Simulation summary

We ran r2SCAN+rVV10 on a tetragonal BaTiO<sub>3</sub>(001) thin film (space group P4mm) with chromium (001) top and bottom electrodes shorted together (17 cation planes thick, ending in TiO2, bcc Cr strained to fit the film, abrupt single-domain model, at the interface that the polarization points away from) (remark: not checked against measurements) and found that its areal density of contacts from the film's O to the electrode's Cr is 12.7 per nm², its shortest length of contacts from the film's O to the electrode's Cr is 1.87 Å, its mean length of contacts from the film's O to the electrode's Cr is 1.87 Å, its areal density of contacts from the film's Ti to the electrode's Cr is 31.8 per nm², its shortest length of contacts from the film's Ti to the electrode's Cr is 2.78 Å and its mean length of contacts from the film's Ti to the electrode's Cr is 2.88 Å.